First-principles data

SCAN+rVV10 run on potassium azide (space group R-3m, no. 166), (11-20) facet, film thickness 6.2 Å (remark: doubtful: it includes the strain energy of another functional's geometry) finished: surface energy = 0.2 J m⁻²
r²SCAN run on La9AlSn2 (space group P4/mmm) finished: DOS within ~0.4 eV of EF = 1.154 states/eV per atom
HSE run on BaGe7As12 (space group R-3, no. 148) finished: calculated band gap = 1.2 eV
LDA run on K3ScH2F4 (space group C2/m, no. 12) (remark: doubtful: it includes the strain energy of another functional's geometry) finished: formation energy from the elements = -2.6 eV/atom
HSE12s run on Zr6GaBi2 (space group P-62m, no. 189) finished: DOS within ~0.4 eV of EF = 0.337 states/eV per atom
HSE run on SnTe3 (space group P4/nmm, no. 129), (100) facet, film thickness 8.8 Å finished: calculated band gap = 0.0 eV
PET-OMat-S (machine-learned potential) run on MgAg2In (space group Fm-3m), Au substituting for Ag, 1 in 16 finished: substitution energy E_sub = -0.5 eV
SevenNet-l3i5+D3(BJ) (machine-learned potential) run on Sc3InAl3N7 (space group Cm, no. 8), neutral Al vacancy (V_Al) (site 3 of 3), pure-element reservoirs, 42-atom supercell finished: defect formation energy = 5.7 eV
r²SCAN run on TaCo2 (space group Fd-3m, no. 227), substitutional Cr impurity at the Co site (Cr_Co), substituted fraction x = 1/16 finished: DOS within ~0.4 eV of EF = 1.060 states/eV per atom, DOS spin polarization near EF = 3.33 %
HSE run on Al6PAs2Sb3 (space group Cm, no. 8) finished: density = 3.848 g/cm3, mean nearest-neighbor separation = 2.482 Å, lattice parameter a = 13.80 Å, b lattice parameter = 4.162 Å, cell length c = 11.76 Å, β (conventional cell) = 115.2 degrees
r2SCAN+rVV10 run on BaLa2Co (space group P-3m1, no. 164) finished: formation energy from the elements = 0.1 eV/atom
rev-vdW-DF2 run on Hf2ZrSe6 (space group C2/m, no. 12) (remark: doubtful: the gap is so narrow that the bands may be inverted) finished: conduction-band effective mass = 0.42 m0
r²SCAN run on Ca2Hf3O8 (space group C2/m, no. 12), (100) facet, film thickness 10.5 Å (remark: doubtful: two programs disagree under PBEsol) finished: E_vac − E_CBM = 0.4 eV
HSE03 run on OsSbTe (space group P21/c, no. 14), (010) facet, film thickness 9.8 Å finished: electron work function = 4.6 eV
HSE run on CrTi3C3N (space group Cm, no. 8), neutral N vacancy (V_N), 32-atom host supercell finished: DOS within ~0.4 eV of EF = 0.154 states/eV per atom, DOS spin polarization near EF = 6.67 %, M_tot per cell = 2.254 Bohr magnetons, maximum local spin moment = 2.187 Bohr magnetons
HSE run on Ga6P2As3Sb (space group Pm, no. 6), substitutional Si impurity at the Ga site (Si_Ga) (next to 1 As and 3 P), substituted fraction x = 1/12 finished: calculated largest energy gap near the Fermi level = 0.522 eV, calculated highest occupied to lowest unoccupied eigenvalue gap = 0.000 eV
rVV10 run on Li2ReBr6 (space group P-31m, no. 162) (remark: not the ground state) finished: bulk modulus K = 18 GPa
r²SCAN run on Sr3Mg4Au4 (space group Immm), neutral Sr vacancy (14-fold site), 33-atom cell, from the pure elements finished: defect formation energy = 2.8 eV
HISS+SOC run on K2PbSn2Se4 (space group C2/m, no. 12), (010) facet, film thickness 6.2 Å finished: E_vac − E_CBM = 3.4 eV
MS-PBEl run on Ti2WAl (space group P4/mmm, no. 123), neutral Al vacancy (V_Al), pure-element reservoirs, 32-atom supercell (remark: doubtful: it includes the strain energy of another functional's geometry) finished: defect formation energy = 3.0 eV
HSE run on Ba2Ag4SnGe3 (space group P-4m2, no. 115), neutral Sn vacancy (V_Sn), pure-element reservoirs, 40-atom supercell (remark: doubtful: it includes the strain energy of another functional's geometry) finished: defect formation energy = 1.1 eV
PET-OMAD-S (machine-learned potential) run on orthorhombic Pt3Si, substitutional Sb impurity at the Si site (Sb_Si), substituted fraction x = 1/8 finished: substitution energy E_sub = 2.0 eV
r²SCAN run on Ta3NbW8 (space group P3m1), Mn substituting for Ta (next to 3 Nb and 5 W), 1 in 12 finished: substitution energy E_sub = 0.9 eV
GGA-PBEsol run on NbRh2Al3, (110) film, ~8 Å thick, indexed on the ordered crystal's axes, outermost Al replaced by Cu finished: calculated band gap = 0.0 eV
r²SCAN run on In2Al4As3Sb3 (space group P3m1), P substituting for As (site 1 of 3), 1 in 9 finished: lattice parameter a = 4.275 Å, cell length c = 21.04 Å, average distance from the dopant site to its 4 nearest neighbors = 2.524 Å, volume change per atom = -0.548 %
r2SCAN+D3(BJ) run on MgHg2Te3 (space group Cc, no. 9) finished: conduction-band effective mass = 0.07 m0
GGA-PBEsol run on Ca2Nb4IrPt3 (space group Amm2, no. 38) finished: transverse sound velocity vt of the polycrystalline aggregate = 1.278 km/s, Debye temperature from elastic constants = 158.3 K
mBEEF run on Ba2SrS3, (100) film, about 11 Å thick ({110} on the underlying cubic axes) finished: E_vac − E_CBM = 1.7 eV
MACE-MPA-0 (machine-learned potential) run on Ba2SrO3 (space group Fddd) finished: GH = 39.67 GPa, VRH Young's modulus = 99.72 GPa, Voigt-Reuss-Hill Poisson ratio ν_VRH = 0.257
HSE run on HfZrAg (space group P4/nmm, no. 129) finished: DOS within ~0.4 eV of EF = 0.744 states/eV per atom
PET-OMat-S (machine-learned potential) run on tantalum phosphide (space group I41md, no. 109), substitutional Mn impurity at the Ta site (Mn_Ta), substituted fraction x = 1/18 finished: substitution energy E_sub = 1.6 eV
r2SCAN+SOC run on Pb2CdSnSe4 (space group R-3m, no. 166), neutral interstitial Cu atom (Cu_i), pure-element reservoirs, 32-atom supercell (remark: doubtful: it includes the strain energy of another functional's geometry) finished: defect formation energy = 1.0 eV